First-principles data

When SrGeO3 (triclinic, P-1) is measured, the density is 4.47 g/cm³ (direct density measurement). When SrGeO3 in No. 206 is calculated with PBEsol, the density is 5.24 g/cm³ and the energy above competing phases is 93 meV/atom.